Calculations on the etch step Br2(g) → Br (on 1 Hf and 1 O) + Br (on 2 Hf), with the surface's Hf-O formed, and Hf-O parted (Br2 breaking its Br-Br bond) on HfO2(001) (monoclinic phase, bare surface) (1.06 nm² surface cell) with ωB97M-V//r2SCAN+rVV10 (remark: not checked against measurements; a higher saddle may lie on the way; the saddle covers only a later part of the step; the surface is metastable, as it has a lower form) yield an activation energy from the adsorbed state of 0.10 eV and a relative energy of the transition state, with the separated reactants as zero of -1.07 eV.
With rev-vdW-DF2//r2SCAN+rVV10, we obtain for the reaction Zn(C2H5)2(g) + H* → ZnC2H5* + C2H6(g) (exchange with a surface group; the molecule's C atom bonds to the surface group's H atom, and the rest of the molecule stays on the surface) at a surface N atom on H-covered AlN(000-1) surface (top layer 75% H-covered, surface cell of 1.00 nm²) (remark: not checked against measurements) an activation energy from the adsorbed state of 0.99 eV, an energy of the activated complex with the isolated reactants taken as zero of -0.01 eV, an E(TS) − E(adsorbed products) of 1.10 eV and an overall E_a (max. rise from any state to a later state, incl. desorption) of 0.99 eV.
With r2SCAN+rVV10, we obtain for the reaction O-H* + SnMe4 → O-SnMe3* + CH4 (first ligand exchange) on α-cristobalite SiO2(101) with a single-silanol density of 4.9 nm⁻² (1.63 nm² supercell) (remark: this method missed its lab check on barriers) an activation energy from the adsorbed state of 1.12 eV, an energy of the activated complex with the isolated reactants taken as zero of 0.61 eV, an E(TS) − E(adsorbed products) of 2.08 eV and an overall E_a (max. rise from any state to a later state, incl. desorption) of 1.12 eV.
Calculations on the etch step (*Si)2(*SiH)Si• + BCl3(g) → (*Si)2(*SiH)SiCl + BCl2(g) (the dangling bond taking Cl from BCl3) on (2×1) Si(100) with one hydrogen atom chemisorbed on each atom of the surface dimers (1.18 nm² surface cell) with HSE06-D3(BJ)//r2SCAN+rVV10 with a CCSD(T) cluster correction (remark: this method missed its lab check on barriers; semilocal DFT tends to lower or remove radicals' barriers) yield an activation energy from the adsorbed state of 1.17 eV, a transition-state energy minus the sum of the isolated reactant energies of 0.75 eV, an E(TS) − E(adsorbed products) of 0.13 eV and an overall E_a (max. rise from any state to a later one, incl. desorption) of 1.26 eV.
Calculations on the reaction Bi (adatom) + Si (top layer) → Bi (top layer) + Si (adatom) (an adatom's exchange into the top layer) on clean Si0.75Ge0.25(001)-(2×1) with a_in-plane = a_Si (ε = −1.0%) (2.36 nm² surface cell) with rev-vdW-DF2//r2SCAN+rVV10 (remark: not checked against measurements; one random arrangement of the alloy) yield an activation energy barrier (E_a) of 1.01 eV and a reverse reaction barrier of 1.17 eV.
Calculations on the etch step (*C)2(*CF)CF + HF(g) → (*C)2CF2 + *CHF (HF breaking the C-C dimer bond) on diamond(100)-(2×1), with one F on each dimer atom (1.01 nm² cell) with r2SCAN+rVV10 (remark: this method missed its lab check on barriers) yield an activation energy from the adsorbed state of 6.02 eV, a transition-state energy minus the sum of the isolated reactant energies of 5.89 eV, an activation energy of the reverse reaction of 0.49 eV and an overall E_a (max. rise from any state to a later state) of 6.02 eV.
With rev-vdW-DF2//r2SCAN+rVV10, we obtain for the etch step F2(g) → F (on a further Ge) + F (on the site's neighbour Si and a further Ge), with the surface's Si-Ge parted (the first reaction of F2 near the Si-Si back bond of (*Si)2SiF2; once the site has reacted with 1 F2) on Si0.5Ge0.5(100)-(2×1):F (one F per dimer atom) (near the site: one Si that starts bonded to Si at 2.33, Ge at 2.39, Ge at 2.39 and Ge at 2.40 Å, 1.22 nm² cell) (remark: r2SCAN+rVV10 missed its lab check on barriers; another bond may react more easily; one random arrangement of the alloy) an activation energy from the adsorbed state of 0.05 eV, a transition-state energy minus the sum of the isolated reactant energies of -0.09 eV, an activation energy of the reverse reaction of 4.71 eV and an overall E_a (max. rise from any state to a later state) of 0.05 eV.
Calculations on the reaction SbH* → Sb* + H* (decomposition of an adsorbed fragment; the group's H moves to a surface Ge atom that is two bonds from its site) bridging the two atoms of one dimer (Ge and Ge) on clean Ge(001)-(2×1) apart from the reaction site (2.56 nm² surface cell) with HSE06-D3(BJ)//r2SCAN+rVV10 (remark: r2SCAN+rVV10 missed its lab check on barriers) yield an activation energy barrier (E_a) of 0.88 eV and a reverse reaction barrier of 0.67 eV.
With HSE06-D3(BJ)//r2SCAN+rVV10, we obtain for the reaction AlCH3(g) + NH2* → NH(AlH(CH3))* (insertion in a surface bond) at a surface In atom on otherwise H-covered InN(0001) (H on three top atoms in four, a neighbouring In bears H, 1.30 nm² cell) (remark: not checked against measurements; its electronic state is in doubt; the path was followed in a higher electronic state; the surface has already gained unpaired spins; the surface rearranged as it relaxed) an activation energy from the adsorbed state of 1.55 eV.
With HSE06-D3(BJ)//r2SCAN+rVV10, we obtain for the ligand transfer F* + BCl3 → Cl* + BFCl2, which hands Cl to a top Cd atom (originally bonded to 7 F) on CdF2 surface with (111) orientation (1.50 nm² surface cell) (remark: r2SCAN+rVV10 missed its lab check on barriers; a barrierless path may exist; the saddle may be that of another motion) an activation energy from the adsorbed state of 0.10 eV, a relative energy of the transition state, with the separated reactants as zero of -1.48 eV and a reverse reaction barrier with the products still adsorbed of 0.25 eV.
With HSE06-D3(BJ)//r2SCAN+rVV10, we obtain for the reaction NH3(g) + CH3* → NH2* + CH4(g) (exchange with a surface group; the molecule's H atom bonds to the surface group's C atom, and the rest of the molecule stays on the surface) at a surface Sc atom next to N on otherwise clean GaN(10-10) (a neighbouring N bears H, 1.32 nm² cell) (remark: not checked against measurements) an activation energy from the adsorbed state of 0.54 eV, a ΔE‡ measured from the infinitely separated reactants of -1.19 eV and a reverse activation barrier measured from the adsorbed final state of 1.04 eV.
Calculations on the reaction SiMe3* → SiMe2* + Me* (further dissociation; following SiMe3(NMe2) → SiMe3* + NMe2*; the grafted Si is bonded to one Rh of the surface) on bare Rh(111) (0.99 nm² cell) with rev-vdW-DF2//r2SCAN+rVV10 (remark: not checked against measurements; its electronic state is in doubt; r2SCAN+rVV10's magnetism here may be an artefact) yield an activation energy barrier (E_a) of 0.12 eV and a reverse reaction barrier of 0.23 eV.